When K6Po2Se (space group Immm, no. 71) is calculated with r2SCAN+rVV10, the electron density of states mass is 0.28 m_e, the effective density of conduction states at 300 K is 3.8e+18 per cm³, the distance to the next conduction band is 1.30 eV, the hole mass is 7.5 m_e, the hole density of states mass is 13 m_e and the effective density of valence states at 300 K is 1.2e+21 per cm³. We ran DFT (r2SCAN) on CaAuSi2 (space group P21/m) and found that its electrons per atom (filled shells, Au 5d) is 9.6, its band centre from the Fermi level (filled shells, Au 5d) is -5.79 eV, its electrons per atom (filled shells, Si 3p) is 3.3 and its band centre from the Fermi level (filled shells, Si 3p) is -3.90 eV. When CuPb2O2IBr (space group Cm, no. 8) is calculated with hybrid DFT (HSE06), the sizes of the largest moments within atomic spheres (Cu) is 0.65 μB. We ran DFT (r2SCAN) on wurtzite GaAs (space group P63mc, no. 186) and found that its bulk modulus is 72 GPa. Measurements on GaAs (F-43m) find a bulk modulus of 75.2 GPa (300 K). We ran r2SCAN+rVV10 on C14H18O7 (space group P21, no. 4) and found that its distance to the next valence band is 0.00 eV. When In6MgBa (space group P4/mmm, no. 123) is calculated with DFT (r2SCAN), the states at the Fermi level is 0.30 per eV per atom. We ran DFT (r2SCAN) on Ir2CaGe2 (space group I4/mmm, no. 139) and found that its interband ε2 (3 eV) is 10 and its interband ε2 (5 eV) is 8.3. When C18H20N4NiO6 (space group P-1) is calculated with r2SCAN+rVV10, the effective density of valence states at 300 K is 2.6e+20 per cm³, the distance to the next valence band of its spin is 0.52 eV and the distance to the valence top of the other spin is 0.25 eV. When Pt3ZrLa2Ge4 (space group P-4m2, no. 115) is calculated with DFT (r2SCAN) (remark: metallic, and in good metals electrons carry most of the heat), the bulk over shear modulus is 3.07, the longitudinal sound speed is 4.18 km/s, the transverse sound speed is 1.99 km/s, the mean sound speed is 2.24 km/s, the Debye temperature is 244 K and the minimum lattice thermal conductivity is 0.61 W/(m K). We ran DFT (r2SCAN) on Co12LaB6 (space group R-3m, no. 166) and found that its electrons per atom (filled shells, B 2p) is 2.7 and its band centre from the Fermi level (filled shells, B 2p) is -4.31 eV. We ran r2SCAN+rVV10 on ZrS2I2 (space group P-1, no. 2) and found that its elastic constant (C11) is 57.4 GPa, its elastic constant (C12) is 14.1 GPa, its elastic constant (C13) is 6.1 GPa, its elastic constant (C22) is 52.3 GPa, its elastic constant (C23) is 6.9 GPa and its elastic constant (C33) is 22.3 GPa. We ran hybrid DFT (HSE06) on VAlGa2O6 (space group C2/c, no. 15) and found that its calculated least direct gap is 3.35 eV.